DFT results

C9H15NO8 [P21] | r²SCAN+rVV10 | hole mass (along a) 2.0 m_e